Within rev-vdW-DF2, the dissociation of adsorbed CH3NCH2 into adsorbed CH2NCH2 and H on Mo/Si-terminated tetragonal MoSi2(110) (remark: this method missed its lab check) is found to have an activation energy (Ea) relative to the adsorbed reactant state of 0.90 eV and a saddle-point energy with respect to the gaseous reactant of -1.25 eV.
Within RPBE//rev-vdW-DF2, decomposition of adsorbed CH3NC(CH3)NC to adsorbed CH3CNCH3 and adsorbed CN on Al/Ni-terminated NiAl(110) is found to have an activation energy (Ea) relative to the adsorbed reactant state of 1.16 eV.
CH3OH(ads) → CH2OH(ads) + H(ads) on NiSi(010) (Ni/Si termination, b < a < c) was studied in r2SCAN+rVV10//rev-vdW-DF2 (remark: the same calculation in rev-vdW-DF2 missed its lab check), where its activation energy (Ea) relative to the adsorbed reactant state equals 1.33 eV and its saddle-point energy with respect to the gaseous reactant equals 0.27 eV.
the reaction HCN* → CN* + H* on Al-terminated Al3Ta(110) was studied in RPBE//rev-vdW-DF2, where its activation energy (Ea) relative to the adsorbed reactant state equals 1.07 eV and its saddle-point energy with respect to the gaseous reactant equals 0.49 eV.
Within r2SCAN+rVV10//rev-vdW-DF2, the reaction CH3CH* → CH2CH* + H* on Ir(211) (remark: the same calculation in rev-vdW-DF2 missed its lab check) is found to have an activation energy (Ea) relative to the adsorbed reactant state of 0.14 eV.
the surface reaction SiCl2F(ads) → SiClF(ads) + Cl(ads) on C49-TiSi2(021) with Si termination (lattice parameters a < c < b) was studied in rev-vdW-DF2 (remark: this method missed its lab check; the barrier may be too low, as DFT didn't follow the whole path), where its activation energy (Ea) relative to the adsorbed reactant state equals 0.42 eV.
Within r2SCAN+rVV10//rev-vdW-DF2, the reaction CO* → C* + O* on W(110) (remark: the same calculation in rev-vdW-DF2 missed its lab check) is found to have an activation energy (Ea) relative to the adsorbed reactant state of 0.70 eV and a saddle-point energy with respect to the gaseous reactant of -1.63 eV.
the reaction Al(CH3CH(CH2)CH3)Br2* → Al(CH3CH(CH2)CH3)Br* + Br* on Al-terminated γ-TiAl(110) was studied in rev-vdW-DF2 (remark: this method missed its lab check; the top lies below the separated reactants or products), where its activation energy (Ea) relative to the adsorbed reactant state equals 0.10 eV and its saddle-point energy with respect to the gaseous reactant equals -1.86 eV.
Within optB88-vdW//rev-vdW-DF2, Al(CH3)F2* dissociation into AlF2* and CH3* on Mo(321) (remark: the same calculation in rev-vdW-DF2 missed its lab check) is found to have an activation energy (Ea) relative to the adsorbed reactant state of 0.14 eV and a saddle-point energy with respect to the gaseous reactant of -2.27 eV.
the H-transfer step from adsorbed CHCHCHCHCCHC to the Ru(10-11) surface, CHCHCHCHCCHC* → CCHCHCHCCHC* + H* was studied in rev-vdW-DF2 (remark: this method missed its lab check), where its activation energy (Ea) relative to the adsorbed reactant state equals 0.22 eV.
the reaction CNH2* → CNH* + H* on Si-terminated ZrSi2(021) (axes c < a < b) was studied in RPBE//rev-vdW-DF2, where its activation energy (Ea) relative to the adsorbed reactant state equals 0.81 eV.
the formation of MoOBr2* and O* from MoO2Br2* on the Mo/N-terminated β-Mo2N(001) slab was studied in RPBE//rev-vdW-DF2 (remark: it probably has a faster way to split; further bonds break past the saddle), where its activation energy (Ea) relative to the adsorbed reactant state equals 1.60 eV and its saddle-point energy with respect to the gaseous reactant equals -2.02 eV.
Within optB88-vdW//rev-vdW-DF2, CH3C(O)CHC(O)O* dissociation into CH3C(CH)O* and CO2* on Cu(111) (remark: the same calculation in rev-vdW-DF2 missed its lab check) is found to have an activation energy (Ea) relative to the adsorbed reactant state of 0.77 eV.
bond scission in adsorbed cyclo[CH2CH2CHCHCH] yielding CpH(ads) and H(ads) on CoSi(100) with a terminating layer of Co and Si was studied in optB88-vdW//rev-vdW-DF2 (remark: the same calculation in rev-vdW-DF2 missed its lab check), where its activation energy (Ea) relative to the adsorbed reactant state equals 1.07 eV.
the reaction Ti(CH3CH(CH2)CH3)CpCl2* → TiCpCl2* + CH3CH(CH2)CH3* on Al-terminated Al3Ti(110) was studied in r2SCAN+rVV10//rev-vdW-DF2 (remark: the same calculation in rev-vdW-DF2 missed its lab check; may include the slab's own magnetism; the saddle is mainly another motion than the bond's breaking), where its activation energy (Ea) relative to the adsorbed reactant state equals 0.63 eV.
the H-transfer step from adsorbed CHNH to the Rh(111) surface, CHNH* → HCN* + H* was studied in optB88-vdW//rev-vdW-DF2 (remark: the same calculation in rev-vdW-DF2 missed its lab check), where its activation energy (Ea) relative to the adsorbed reactant state equals 1.22 eV.
*Co(CO)3(NO) → *Co(CO)2(NO) + *CO on the Si-terminated (111) facet of CoSi2 was studied in r2SCAN+rVV10//rev-vdW-DF2 (remark: the same calculation in rev-vdW-DF2 missed its lab check; the saddle is mainly another motion than the bond's breaking; a reactant or product has no intact minimum), where its activation energy (Ea) relative to the adsorbed reactant state equals 0.56 eV and its saddle-point energy with respect to the gaseous reactant equals 0.09 eV.
Within r2SCAN+rVV10//rev-vdW-DF2, dissociation of adsorbed CH3OH into CH2OH* and H* on Si-terminated t-WSi2(112) (tetragonal) (remark: the same calculation in rev-vdW-DF2 missed its lab check) is found to have an activation energy (Ea) relative to the adsorbed reactant state of 1.67 eV and a saddle-point energy with respect to the gaseous reactant of 0.80 eV.
the reaction NH* → H* + N* on Si-terminated PtSi(011) (axes b < a < c) was studied in RPBE//rev-vdW-DF2 (remark: the surface itself rearranges), where its activation energy (Ea) relative to the adsorbed reactant state equals 1.99 eV.
Within RPBE//rev-vdW-DF2, the dissociation of adsorbed RuH(PF3)3 into adsorbed Ru(PF3)3 and adsorbed H on the Ru/Si-terminated (110) surface of CsCl-type RuSi is found to have an activation energy (Ea) relative to the adsorbed reactant state of 1.00 eV.
Within optB88-vdW//rev-vdW-DF2, the reaction Cu(acac)2* → Cu(acac)* + acac* on Al-terminated θ-CuAl2(001) precovered with 2.7 C2H5 per nm² (1.83 nm² cell, acac: acetylacetonate) (remark: the same calculation in rev-vdW-DF2 missed its lab check on clean surfaces' barriers; the surface itself rearranges; a bond is so stretched that an adsorbate may be little more than its pieces; it may split as it lands; the saddle has no imaginary mode on a rigid slab) is found to have an activation energy (Ea) relative to the adsorbed reactant state of 0.27 eV.
Within rev-vdW-DF2, the reaction Ta((CH3)3CN)(N(CH3)2)(NH3)* → Ta((CH3)3CN)(N(CH3)2)* + NH3* on N-terminated ε-TaN(10-11) (remark: this method missed its lab check) is found to have an activation energy (Ea) relative to the adsorbed reactant state of 0.80 eV.
Within rev-vdW-DF2, CH2CHCCH(ads) → CHCHCCH(ads) + H(ads) on Si-terminated IrSi(011) (axes b < a < c) (remark: this method missed its lab check) is found to have an activation energy (Ea) relative to the adsorbed reactant state of 0.72 eV and a saddle-point energy with respect to the gaseous reactant of -2.10 eV.
the reaction Ti(CH3)(NH3)Cp2* → Ti(CH3)(NH2)Cp2* + H* on N/Ti-terminated TiN(100) was studied in RPBE//rev-vdW-DF2, where its activation energy (Ea) relative to the adsorbed reactant state equals 0.90 eV.
Within r2SCAN+rVV10//rev-vdW-DF2, the Cl-transfer step from adsorbed SiHCl2 to the Ni(111) surface, SiHCl2* → SiHCl* + Cl* (remark: the same calculation in rev-vdW-DF2 missed its lab check) is found to have an activation energy (Ea) relative to the adsorbed reactant state of 0.02 eV.